r2SCAN meta-GGA run on BaZnH4 (space group I4_1/amd) finished: ab-plane hole mass = 0.63 mₑ, effective hole mass along the crystallographic c axis = 1.0 mₑ